Within ωB97X-D3(BJ), gaseous SiF(NH2)3⁺ (doublet, cation of: triaminofluorosilane) is found to have a lowest Hirshfeld group spin population among the amido ligands of 0.00 and a highest amido-group spin population (Hirshfeld) of 0.49.
gaseous SnF(NH2)3⁺ (doublet, cation of: triamidofluorotin) was studied in ωB97X-D3(BJ), where its lowest Hirshfeld group spin population among the amido ligands equals 0.01 and its highest amido-group spin population (Hirshfeld) equals 0.95.
Within ωB97X-D3(BJ), gaseous MoO2(NH2)2⁺ (doublet, cation of: diamidodioxomolybdenum) is found to have a lowest Hirshfeld group spin population among the amido ligands of 0.14 and a highest amido-group spin population (Hirshfeld) of 0.89.
Within ωB97X-D3(BJ), gaseous GaH(NH2)2⁺ (doublet, cation of: diamidohydridogallium) is found to have a lowest Hirshfeld group spin population among the amido ligands of 0.07 and a highest amido-group spin population (Hirshfeld) of 0.92.
Within ωB97X-D3(BJ), gaseous SnF2(NH2)2⁺ (doublet, cation of: diamidodifluorotin) is found to have a lowest Hirshfeld group spin population among the amido ligands of 0.00 and a highest amido-group spin population (Hirshfeld) of 0.96.
Within ωB97X-D3(BJ), gaseous AlCl(NH2)2⁺ (doublet, cation of: diamidochloroaluminium) is found to have a lowest Hirshfeld group spin population among the amido ligands of 0.08 and a highest amido-group spin population (Hirshfeld) of 0.89.
Within ωB97X-D3(BJ), gaseous TiCl(NH2)3⁻ (doublet, anion of: triamidochlorotitanium) is found to have a lowest Hirshfeld group spin population among the amido ligands of 0.02 and a highest amido-group spin population (Hirshfeld) of 0.03.
Within ωB97X-D3(BJ), gaseous TiCl(NH2)3⁺ (doublet, cation of: triamidochlorotitanium) is found to have a lowest Hirshfeld group spin population among the amido ligands of 0.03 and a highest amido-group spin population (Hirshfeld) of 0.87.
gaseous GeCl(NH2)2 (name: diamidochlorogermanium) was studied in ωB97X-D3(BJ), where its lowest Hirshfeld group spin population among the amido ligands equals 0.10 and its highest amido-group spin population (Hirshfeld) equals 0.16.